GaAs, substitutional S on the As site complexed with substitutional N on the As site (SAs–NAs), charge 0, spin 1/2, about Cs symmetry, nucleus: S with 4 Ga at 2.42 to 2.72 Å, part of the defect, 2.72 Å from the atom with the most spin
functional: PBEsol on HSE06 geometries
remark: this charge is never the stable one; probably depends on the cell's size; the isotropic part lacks core polarization
isotropic hyperfine parameter a for ³³S: 55.3 MHz
anisotropic ³³S hyperfine parameter b (A∥ = a + 2b): 1.83 MHz

monoclinic HfO2 in P21/c, O monovacancy complexed with substitutional Nb on the Hf site (VO–NbHf), charge +2, spin 1/2, on the O site with 3 Hf at a mean 2.08 Å, about C1 symmetry, nucleus: Nb with 6 O at 1.92 to 2.24 Å, part of the defect and with the most spin
functional: DD-PBE0 on HSE06 geometries
remark: not checked against measurements
⁹³Nb NQCC: 80.0 MHz

amorphous In-Zn oxide (In:Zn = 1:5), Zn atom (bonded to 4 O at 1.95 to 2.02 Å), defect-free, quenched sample 3
functional: r²SCAN
remark: such values missed their lab check; a learned potential made the glass
⁶⁷Zn NMR quadrupolar coupling parameter C_Q: 12.3 MHz
electric field gradient asymmetry parameter: 0.36

ordered In0.5Al0.5P in P-4m2, substitutional Ge on the P site (GeP), Δμi = 0 for all elements, relative to the elemental phases
functional: HSE
remark: not checked against measurements
defect formation energy with EF halfway between the VBM and CBM: 1.71 eV
defect charge state q (EF at midgap): -1 e
formation energy (charge +1, Fermi level at VBM): 1.94 eV
formation energy (charge 0, Fermi level at VBM): 2.19 eV
formation energy (charge -1, Fermi level at VBM): 2.84 eV

adsorbate-free Mo(110), band of the symmetric Mo-C stretch of CH3 bonded to three Mo (one mode per cell) at the reacting site after the step InMe3 → InMe2* + Me*, cell covering 1.1 square nanometres
functional: GGA-PBEsol
remark: such values missed their lab check in r2SCAN+rVV10; the product may have lower forms
harmonic normal-mode frequency: 397 cm^-1

Si0.5Ge0.5(100) with OH on each dimer's Si and H on its Ge, alternating sides along the row, recoil ejection of Si(OH) from the surface, Si(OH) with 3 Si-Ge bonds to the surface given 7.605 eV of translational energy straight out along the normal, its Si starting 2.10 Å under the highest atom, single run in a 1.22 nm² cell at 0 K
functional: r2SCAN molecular dynamics
F_restoring on Si(OH) at t = 105.96 fs: 0.58 eV/Å
F_restoring on Si(OH) at t = 131.4 fs: 0.32 eV/Å

β-Si3N4(0001) with 6.0 NH2 and 6.0 NH per nm², reaction N-SiH2(NEt2)* + N2H4 → N-SiH2(NHNH2)* + HNEt2 (co-reactant's ligand exchange; following N-H* + SiH2(NEt2)2 → N-SiH2(NEt2)* + HNEt2; the grafted Si is bonded to one NH of the surface), 1.50 nm² cell
functional: r2SCAN+rVV10
pre-reaction HOMO level of the slab relative to E_vac: -4.36 eV
energy of the slab's lowest unoccupied state relative to the vacuum level before reaction: -0.57 eV
outward dipole moment of the cell at the transition state relative to the unreacted surface: -0.01 e Å

amorphous Cu50Ta50 with one Ta atom replaced by Li, mean value over the sites sampled
functional: PBEsol on r2SCAN geometries
remark: not checked against measurements; a learned potential made the glass; only 1 site gave a value; sites were chosen for an easy hop of the host's atom
vacancy binding energy, Eb, with a neighbouring Ta vacancy (positive if attractive): 0.34 eV

monoclinic ZrO2 in P21/c, C on O's site next to Ga on Zr's site, charge 0, spin 1/2, on the O site with 3 Zr at a mean 2.09 Å, about C1 symmetry, nucleus: Ga with 3 O at 1.86 to 1.99 Å and 1 C at 1.92 Å, part of the defect, 1.92 Å from the atom with the most spin
functional: PBEsol on HSE06 geometries
remark: this charge is never the stable one
nuclear quadrupole coupling constant (NQCC) of gallium-69: -51.8 MHz
net spin within the atom's Voronoi cell: 0.007 electrons

AlN, substitutional Ni on the Al site (NiAl), charge +1, spin 1, about C3v symmetry, nucleus: Al with 4 N at 1.87 to 1.94 Å, 3.13 Å from the atom with the most spin, mean of 3 alike
functional: r2SCAN on HSE06 geometries
remark: may be spin-contaminated; the isotropic part lacks core polarization
²⁷Al isotropic hyperfine coupling constant: 4.80 MHz
²⁷Al anisotropic hyperfine constant b (A∥ = a + 2b): 0.56 MHz

β-Ga2O3 in C2/m, F on O's site next to Zn on Ga's site, in its lowest form at each charge
functional: HSE
remark: not checked against measurements
trap level Et − Ev (0/+): 0.56 eV
linear pressure coefficient of ε(+1/0) − E_VBM: -11 meV/GPa
∂(E_CBM − ε(+1/0))/∂P: 58 meV/GPa

SiH2Br2(a) → SiH2Br(a) + Br(a) on the Si-terminated (110) face of Mo5Si3
functional: RPBE//rev-vdW-DF2
remark: not checked against measurements
reaction energy relative to isolated adsorbed species, without coadsorbate interactions: -0.99 eV

MgZn3Se4 in P-43m, Na on Mg's site, an ordered alloy
functional: r²SCAN
Bader charge on Na for defect charge state q = -1: 0.82 e

Si_Hf near the o-Hf0.5Zr0.5O2(100)/a-SiO2 interface, a-SiO2 side, 0.1 Å from interface 1, site with 6 O nearest neighbors
functional: HISS
remark: one site in one model; includes a wider rearrangement of the stack; not converged with the cell's size; the same calculation in HSE06 missed its lab check
CTL (0/-2) relative to the o-Hf0.5Zr0.5O2 VBM: 5.87 eV

the gas-phase oxidative addition IrCl3 + CH4 → IrH(CH3)Cl3
functional: transition-state theory with Eckart tunneling on ωB97M-V//ωB97X-D3(BJ)
remark: this method missed its lab check on rates; part of the path wasn't followed, so the barrier may be higher; needs a change of spin, so may be far slower; may be far slower at low pressure; strong spin-orbit coupling is left out
log10 of the high-pressure-limit rate constant (cm³ molecule⁻¹ s⁻¹) for the triplet pathway at 100 °C: -18.2
log10 of the high-pressure-limit rate constant (cm³ molecule⁻¹ s⁻¹) for the triplet pathway at 200 °C: -17.0
log10 of the high-pressure-limit rate constant (cm³ molecule⁻¹ s⁻¹) for the triplet pathway at 300 °C: -16.2
log10 of the high-pressure-limit rate constant (cm³ molecule⁻¹ s⁻¹) for the triplet pathway at 400 °C: -15.6

TS3 (aqueous Sn–O cleavage by HF2⁻, Sn(OH)3-OSn(OH)3 cluster model of SnO2), 2 further explicit waters, etchant at 1 mol/L, a path on which the metal first binds the new group; at this point: Sn-O breaks
functional: ωB97M-V/SMD//B3LYP-D4
Sn-O Wiberg bond order (bond to the leaving group): 0.05
IAO-derived charge of the tin center: 2.03 e
net atomic charge of the leaving O from IAO population analysis: -0.90 e